Calculated properties

According to DFT (PBEsol), a (110) film of NiCu4 (about 8 Å thick ({210} on the underlying cubic axes)) has an electronic density of states near the Fermi level (within about 0.2 eV) of 0.500 states/eV per atom.